1. substrate-free ZrO₂ film with a thickness of 8 cation layers, cut parallel to the (111) plane of the polar Pca21 crystal, polar axis c, in-plane lattice relaxed, with areas as cut, bare: r2SCAN+rVV10 (remark: not checked against measurements) cation-plane spacing d(1–2), numbered inwards from the face at the positive end of the polarisation 2.967 Å, cation-plane spacing d(2–3), numbered inwards from the face at the positive end of the polarisation 3.003 Å, cation-plane spacing d(3–4), numbered inwards from the face at the positive end of the polarisation 3.001 Å, cation-plane spacing d(4–5), numbered inwards from the face at the positive end of the polarisation 3.002 Å, cation-plane spacing d(5–6), numbered inwards from the face at the positive end of the polarisation 3.001 Å, cation-plane spacing d(6–7), numbered inwards from the face at the positive end of the polarisation 3.000 Å
2. LiAg₂Ge (Fm-3m): DFT (r2SCAN) (remark: not checked against measurements) AFS (sum of spin-up and spin-down) 26.0 Å⁻², ⟨vF⟩ 10.9 ×10⁵ m/s, Fermi-level DOS per atom 0.240 states/(eV atom)